Simulation summary

We ran r²SCAN on F_O in amorphous In-Ga-Zn-O (In:Ga:Zn = 2:1:3) (at an O site originally bonded to Ga at 1.89 Å, In at 2.09 Å, In at 2.19 Å) (remark: a learned potential made the glass; not checked against measurements; one site in one model; may include the glass's own relaxation; includes a lasting rearrangement of the glass; in a larger cell the conduction band may take its electrons) and found that its transition level below conduction band (+1/-1) is -1.51 eV. We ran LDA on monoclinic (P21/c) Hf0.5Zr0.5O2 with Y on 6.25% of the cation sites and compensating vacancies on 1.56% of the O sites (clamped to the polar phase's (001) plane at 0% biaxial strain, in its own lowest orientation, one quasi-random Hf15Zr15Y2O63 cell) (remark: not checked against measurements) and found that its shortest edge of the pseudocubic cell is 5.012 Å, its middle edge of the pseudocubic cell is 5.207 Å and its longest edge of the pseudocubic cell is 5.252 Å.